Computed values

| Formula | Symmetry | Functional | Result |
|---|---|---|---|
| ZrHfC2 | P4/mmm | PET-OMAD-S (machine-learned potential) | elastic constant C44 115.0 GPa; Poisson's ratio (Hill average) 0.231; longitudinal speed of sound in a polycrystal 6.563 km/s; transverse speed of sound in a polycrystal 3.883 km/s; elastic Debye temperature 552.0 K |
| Mg2TiGeS6 | R3 | MACE-MPA-0 (machine-learned potential) | elastic constant C44 18.34 GPa; Poisson's ratio (Hill average) 0.361; longitudinal speed of sound in a polycrystal 5.312 km/s; transverse speed of sound in a polycrystal 2.475 km/s; elastic Debye temperature 308.2 K |
| CoNiGe4 | R-3m | PET-OMat-S (machine-learned potential) | elastic constant C44 37.41 GPa; Poisson's ratio (Hill average) 0.377; longitudinal speed of sound in a polycrystal 4.758 km/s; transverse speed of sound in a polycrystal 2.118 km/s; elastic Debye temperature 286.8 K |
| FeCu | I4_1/amd | MACE-MPA-0 (machine-learned potential) | elastic constant C44 89.70 GPa; Poisson's ratio (Hill average) 0.336; longitudinal speed of sound in a polycrystal 5.195 km/s; transverse speed of sound in a polycrystal 2.585 km/s; elastic Debye temperature 377.9 K |
| Fe2PtNi | R-3m | EAM (force field) | elastic constant C44 39.42 GPa; Poisson's ratio (Hill average) 0.377; longitudinal speed of sound in a polycrystal 4.124 km/s; transverse speed of sound in a polycrystal 1.834 km/s; elastic Debye temperature 269.4 K |
| CdScAlTe4 | I-4 | SevenNet-l3i5 (machine-learned potential) | elastic constant C44 13.49 GPa; Poisson's ratio (Hill average) 0.291; longitudinal speed of sound in a polycrystal 2.795 km/s; transverse speed of sound in a polycrystal 1.517 km/s; elastic Debye temperature 153.4 K |
| GeSi11 | P3m1 | MACE-MPA-0 (machine-learned potential) | elastic constant C44 42.01 GPa |
| Ag2HgGeS4 | I-4 | PET-MAD-S 1.6 (machine-learned potential) | elastic constant C44 19.32 GPa |